crystal	space group	method	remark	formation energy [eV per atom]
AuSH	P-1	SCAN+rVV10	-	-0.1
Ag3VTe4	P-43m	GGA-PBEsol	-	-0.1
Au3AlRh2S6	C2/m	rSCAN	doubtful: it includes the strain energy of another functional's geometry	-0.7
Cs2HgGeSe4	I-42m	WC	-	-0.7
Cd4Cl3FAt4	I-42m	r2SCAN+D3(BJ)	-	-1.0
MnFeAl3	Cmcm	PET-OMat-S (machine-learned potential)	-	-0.3
LaAlBr6	Fm-3m	HSE	-	-1.6
HgP2	P63/mmc	HSE06+D3(BJ)	-	0.0
AlSiCN	P3m1	GGA-PBEsol	-	-0.9
InGa3Al3N7	R3m	DFT-LDA	doubtful: it includes the strain energy of another functional's geometry	-1.1
MgZrAuZn	F-43m	PBEsol+SOC	-	-0.5
LuScIn	P4/nmm	PET-OMAD-S (machine-learned potential)	-	-0.3
Mg3ZnO4	I4/mmm	MACE-MPA-0 (machine-learned potential)	-	-2.5
Ag2Sc2SSe3	C2	HSE	-	-1.2
half-Heusler NaMgP	F-43m	RPA@r2SCAN	-	-0.7
KPbIrH6	F-43m	RPA@r2SCAN	-	-0.1